Calculated properties

## Ga₃BAsBi₃ (space group Cm, no. 8)
r2SCAN results
density of states within about 0.4 eV of the Fermi level: 0.059 states/eV per atom
highest zone-centre vibration of the computed cell: 528.1 cm⁻¹
energy of mixing from Ga4AsBi3 and B4AsBi3 in the I-42m structure: 47.73 meV/atom

## Al₂B₄As₅P (space group Cm, no. 8)
LDA results
density of states within about 0.4 eV of the Fermi level: 0.087 states/eV per atom

## WIn₂AsO₈ (space group Cmmm, no. 65)
MS1 results
density of states within about 0.4 eV of the Fermi level: 0.102 states/eV per atom

## Pt₃Se₆S₂ (space group P1, no. 1)
LAK results
density of states within about 0.4 eV of the Fermi level: 0.406 states/eV per atom

## TaZrC2 (space group P-6)
WC results
density of states within about 0.4 eV of the Fermi level: 0.615 states/eV per atom

## MgPd₂Al (space group P4/mmm, no. 123)
WC results
density of states within about 0.4 eV of the Fermi level: 0.367 states/eV per atom

## ZrMoS₄ (space group Pmmn, no. 59), uniaxial strain ε = +1.2% along [100]
LDA results
density of states within about 0.4 eV of the Fermi level: 0.608 states/eV per atom

## Pd₄Sn (space group P2/m, no. 10)
HISS results
remark: doubtful: it relaxed to a cell whose proportions differ from the given one's by over 8%
density of states within about 0.4 eV of the Fermi level: 0.274 states/eV per atom

## La₄BiSbO₄ (space group Cmmm, no. 65)
PBEsol results
density of states within about 0.4 eV of the Fermi level: 0.173 states/eV per atom
shear modulus (Hill average): 33.44 GPa
Young's modulus (Hill average): 85.99 GPa
highest zone-centre vibration of the computed cell: 524.6 cm⁻¹
energy of mixing from La2BiO2 and La2SbO2 in the I4/mmm structure: 0.630 meV/atom
Poisson's ratio (Hill average): 0.286

## Sr2Au2Zn3Si3 (space group C2)
HSE12+SOC results
density of states within about 0.4 eV of the Fermi level: 0.279 states/eV per atom

## Ti6MoWCo4 (space group I4/mmm)
MS-B86bl results
density of states within about 0.4 eV of the Fermi level: 0.905 states/eV per atom
energy of mixing from Ti3WCo2 and Ti3MoCo2 in the P4/mmm structure: 1.063 meV/atom

## Y2CoRh2Ge (space group C2/m)
r2SCAN results
density of states within about 0.4 eV of the Fermi level: 0.692 states/eV per atom
highest zone-centre vibration of the computed cell: 282.2 cm⁻¹
energy of mixing from Y2Rh3Ge and Y2Co3Ge in the R-3m structure: -2.282 meV/atom

## Ca6InGaO2 (space group Fm-3m)
PBEsol results
density of states within about 0.4 eV of the Fermi level: 0.563 states/eV per atom
highest zone-centre vibration of the computed cell: 334.5 cm⁻¹

## ordered In₀.₈Al₀.₂Bi (space group I4̄, no. 82)
r2SCAN results
density of states within about 0.4 eV of the Fermi level: 0.071 states/eV per atom

## SnHfGe2 (space group P3m1)
PBEsol results
density of states within about 0.4 eV of the Fermi level: 0.282 states/eV per atom

## As₄Se₃O₄ (space group Amm2, no. 38)
mTASK results
density of states within about 0.4 eV of the Fermi level: 0.050 states/eV per atom

## VMoN2 (space group P312)
PBEsol results
density of states within about 0.4 eV of the Fermi level: 0.458 states/eV per atom
shear modulus (Hill average): 230.6 GPa
Young's modulus (Hill average): 571.5 GPa
elastic constant C11: 578.9 GPa
elastic constant C12: 239.3 GPa
elastic constant C13: 208.8 GPa

## Ba₂Ca₄Sr₃Mg₃ (space group C2/m, no. 12)
HSE06 results
density of states within about 0.4 eV of the Fermi level: 0.891 states/eV per atom
highest zone-centre vibration of the computed cell: 172.9 cm⁻¹
energy of mixing from Ba2SrMg and Ca2SrMg in the P4/mmm structure: 6.949 meV/atom

## Rh₃ZnGa₂ (space group P4/mmm, no. 123)
optB86b-vdW results
density of states within about 0.4 eV of the Fermi level: 0.241 states/eV per atom

## Hf2TaV3N6 (space group R32), on the lattice of Hf2TaNb3N6
r2SCAN-L results
density of states within about 0.4 eV of the Fermi level: 0.502 states/eV per atom

## HfTiMoCu (space group Imm2, no. 44)
HSE06 results
density of states within about 0.4 eV of the Fermi level: 0.588 states/eV per atom

## Sc₆CuAuIn₄ (space group I4/mmm, no. 139), +3% biaxial (001) strain at constant perpendicular cell length
PBEsol results
density of states within about 0.4 eV of the Fermi level: 0.850 states/eV per atom
energy relative to the unstrained cell: 18.39 meV/atom
mean in-plane stress, positive in tension: 4.455 GPa

## Co₂ZnGe (space group Cmmm, no. 65)
LDA results
density of states within about 0.4 eV of the Fermi level: 0.589 states/eV per atom

## PdIn (space group Pm-3m)
GAM results
density of states within about 0.4 eV of the Fermi level: 0.340 states/eV per atom